DFT results

a free-standing (001) film of 6 cation layers cut from tetragonal (P42/nmc) HfO2, indexed on a 3.6 × 3.6 × 5.2 Å cell, at +1.5% biaxial strain, bare; one-shot HSE06 on r2SCAN+rVV10 orbitals and geometries (remark: this method missed its lab check; it may have no barrier to the lower form; only metastable; the k-mesh can miss a band edge); IE from the bulk valence band edge (two-face mean) 8.75 eV
a free-standing (111) film of 5 cation layers cut from monoclinic (P21/c) ZrO2, with 4 HF taken up on each face per 49 Å² cell; r2SCAN+rVV10 (remark: not checked against measurements; sensitive to the arrangement of H; the k-mesh can miss a band edge); mean ionization potential (IP) of the top and bottom surfaces 7.86 eV; average electron affinity (EA) of the top and bottom surfaces 3.61 eV; calculated bandgap (counting any surface states) 4.25 eV
m-Hf<sub>0.5</sub>Zr<sub>0.5</sub>O<sub>2</sub> (100) slab in vacuum (P21/c, 5 cation layers), Hf and Zr in alternate planes, bare; one-shot HSE06 on r2SCAN+rVV10 orbitals and geometries (remark: not checked against measurements; the k-mesh can miss a band edge); higher of the two faces' vacuum levels minus the valence band edge energy 8.22 eV; ionization energy of the surface with the lower vacuum level 7.99 eV; depth of the conduction band minimum below the higher of the two surface vacuum levels 3.00 eV; electron affinity relative to the lower of the film's two vacuum levels 2.77 eV; calculated bandgap (counting any surface states) 5.22 eV
a free-standing (100) film of 4 cation layers cut from rock salt (Fm-3m) AlN, bare; r2SCAN+rVV10 (remark: the same calculation in HSE06 missed its lab check; the k-mesh can miss a band edge); IE from the bulk valence band edge (two-face mean) 4.81 eV
isolated slab of 5 cation layers cleaved from bulk rutile TiO<sub>2</sub> (P42/mnm) along the (101) plane, bare; one-shot HSE06 on r2SCAN+rVV10 orbitals and geometries (remark: not checked against measurements; the k-mesh can miss a band edge); mean ionization potential (IP) of the top and bottom surfaces 7.61 eV
substrate-free alpha-Al<sub>2</sub>O<sub>3</sub> film (R-3c corundum) with (0001) orientation and 12 layers of cations, indexed on a 4.8 × 4.8 × 13.0 Å cell, bare; r2SCAN+rVV10 (remark: not checked against measurements; the k-mesh can miss a band edge); mean ionization potential (IP) of the top and bottom surfaces 6.65 eV; average electron affinity (EA) of the top and bottom surfaces 1.24 eV; calculated bandgap (counting any surface states) 5.41 eV